Computed values

HSE06 gives Ir3Ga2Al (P4/mmm) a minimum optical phonon frequency ω_min at the Γ point (imaginary modes negative) of 74.15 cm^-1.